Calculated properties

Within HSE, electrons trapped by the film itself in amorphous O66.67Ti33.33 (remark: this method missed its lab check; a learned potential made the glass) is found to have a standard deviation of the vertical -1 → 0 trap level above the valence band edge, taken over sites of 0.18 eV and a standard deviation of the vertical -2 → -1 trap level above the valence band edge, taken over sites of 0.30 eV.
Within r2SCAN+rVV10, amorphous Si0.68Ca0.32O1.26N0.28 (remark: a learned potential made the glass) is found to have a cv (harmonic, 500 K) of 0.920 kJ/(kg K) and a cv (harmonic, 600 K) of 0.973 kJ/(kg K).
amorphous Si50K29P21 oxide was studied in r2SCAN+rVV10 (remark: a learned potential made the glass; this method failed its lab check; its conductivities tend to be low), where its thermal conductivity at 600 K from Allen-Feldman theory equals 0.670 W/m·K.
amorphous Te53Ge25S17Sb5 was studied in r2SCAN+rVV10 (remark: a learned potential made the glass), where its ε∞ equals 12.8 and its ε_static equals 23.9.
Within HSE, Hf on Si's site in amorphous SiO2 (remark: this method failed its lab check; a learned potential made the glass; HSE06 spreads holes too much in silica) is found to have a standard deviation of the (+1/0) trap level above EV among sites of 0.17 eV and a standard deviation of the (0/-1) trap level above EV among sites of 0.24 eV.
Within HSE, C at an interstitial site (C_i) in amorphous Hf33.33O66.67 (remark: this method failed its lab check; a learned potential made the glass) is found to have a standard deviation of the (+4/+3) trap level above EV among sites of 0.20 eV, a standard deviation of the (+3/+2) trap level above EV among sites of 0.26 eV, a standard deviation of the (+2/+1) trap level above EV among sites of 0.45 eV, a standard deviation of the (-1/-2) trap level above EV among sites of 0.33 eV, a standard deviation of the (-2/-3) trap level above EV among sites of 0.66 eV and a standard deviation of the (-3/-4) trap level above EV among sites of 0.49 eV.
amorphous As35Ge23Se42 was studied in r2SCAN+rVV10 (remark: a learned potential made the glass), where its ε∞ equals 8.64 and its ε_static equals 12.0.
Within r²SCAN, amorphous Mg70Ga20Zn10 (remark: a learned potential made the glass; this method failed its lab check) is found to have a total thermal conductivity at 100 K of 3.95 W/m·K, a total thermal conductivity at 150 K of 5.79 W/m·K, a total thermal conductivity at 200 K of 7.57 W/m·K, a total thermal conductivity at 250 K of 9.32 W/m·K, a total thermal conductivity at 400 K of 14.5 W/m·K and a total thermal conductivity at 500 K of 18.1 W/m·K.